First-principles data

Formula, Symmetry, Functional, Lattice constant a [angstrom], c-axis lattice parameter [angstrom], experimental value
Pb₅Ge₃O₁₁, P3, LAK, 10.424, 10.889, "a = 10.19, c = 10.624 Å (ferroelectric, trigonal P3)"